{"compound": "B8ReTaY2", "space_group": "Pmc21", "method": "r²SCAN", "mass per unit volume [g/cm^3]": 8.21, "formation energy ΔEcp relative to the most competing phases [meV per atom]": 3, "cohesive energy (E_coh) [eV per atom]": 6.82}